At the r²SCAN level, SnPtZr [F-43m] shows a highest LO frequency of the IR-active modes of 206 1/cm.
According to r²SCAN, TaAgO2F2 [P2_1/m] has a highest LO frequency of the IR-active modes of 918 1/cm.
At the r²SCAN+U and HSE06 level, V2SnO6 [P-31m] shows a highest LO frequency of the IR-active modes of 810 1/cm.
At the r²SCAN level, YPS4 [I4_1/acd] shows a highest LO frequency of the IR-active modes of 602 1/cm.